{"formula": "nickel (Ni)", "sg": "Fm-3m", "case": "(110) face, 12.2 Å film", "experiment": "Ni (Fm-3m): mean surface energy 2.28 J/m²", "xc": "PET-OMat-S (machine-learned potential)", "surface energy [J/m²]": 2.5}